{"compound": "wurtzite AlN co-doped with Ca (16.7% of cation sites) and Hf (16.7% of cation sites)", "system": "(0001) film under -1% biaxial strain, one quasirandom Al32Ca8Hf8N48 supercell, lowest of the unconstrained polarization-reversal paths found, 48 f.u. reversed", "method": "r2SCAN", "remark": "not checked against measurements", "ferroelectric switching barrier [meV per formula unit]": 40.0}
{"compound": "AlEt3 adsorbed on bare bixbyite Y2O3(111)", "system": "0.52 intact molecules per nm²", "method": "rev-vdW-DF2//r2SCAN+rVV10", "remark": "not checked against measurements; counts from the monomer, though the vapour can be largely dimers", "E_ads (negative for stable adsorption) [eV]": -2.85}